Calculated properties

hexagonal BN (space group P6_3mc, hexagonal), hexagonal wurtzite, shear plane (0001), shear direction [2-1-10], cell otherwise free to deform | r2SCAN | shortest B-N distance (among the unstrained crystal's neighbours, at the highest stress) 1.48 Å | longest B-N distance (among the unstrained crystal's neighbours, at the highest stress) 1.70 Å